Calculated properties

Calculations on the gas-phase reaction Si(OCH3)3(CH2CH2CH3) + Si(OH)(OSiH3)3 → Si(OH)(OCH3)2(CH2CH2CH3) + Si(OCH3)(OSiH3)3 (second reactant: a molecular model of a lone silanol; surface modeled: silica) with ωB97M-V on a saddle from the learned potential OrbMol-v2 (remark: not checked against measurements; DFT didn't confirm this saddle) yield a TS electronic energy relative to the isolated reactants (singlet surface, step 2 of 2) of 21.5 kJ/mol.

Calculations on the bimolecular gas-phase exchange TiHF3 + AlH3 → TiH2F2 + AlH2F with r²SCAN-D4 on a saddle from the learned potential OrbMol-v2 (remark: not checked against measurements; DFT didn't confirm this saddle) yield a TS electronic energy relative to the isolated reactants (singlet surface, step 2 of 2) of -103.4 kJ/mol.

With PW6B95-D3(BJ) on a saddle from the learned potential OrbMol-v2, we obtain for the gas-phase oxidative addition WCp2 + HF → WHCp2F (remark: not checked against measurements; DFT didn't confirm this saddle; strong spin-orbit coupling is left out) a singlet transition-state energy without ZPE relative to the free reactants of 22.0 kJ/mol.

Calculations on the gas-phase oxidative addition of HI to Pt(CH3)2(CO) to form PtH(CH3)2I(CO) with PBE0-D3(BJ) on a saddle from the learned potential OrbMol-v2 (remark: not checked against measurements; DFT didn't confirm this saddle) yield a TS electronic energy relative to the isolated reactants (singlet surface, step 2 of 2) of -71.7 kJ/mol.

Calculations on the bimolecular gas-phase exchange HfI4 + Zn(C2H5)2 → Hf(C2H5)I3 + Zn(C2H5)I with PBE0-D3(BJ) on a saddle from the learned potential OrbMol-v2 (remark: not checked against measurements; DFT didn't confirm this saddle) yield a singlet transition-state energy without ZPE relative to the free reactants of -42.3 kJ/mol.

With ωB97M-V on a saddle from the learned potential OrbMol-v2, we obtain for the gas-phase reaction IrHF5 + H2 → IrH2F4 + HF (remark: not checked against measurements; DFT didn't confirm this saddle; a far lower saddle may exist; strong spin-orbit coupling is left out) a transition-state electronic energy relative to the separated reactants (doublet path, step 2 of 2) of 21.5 kJ/mol.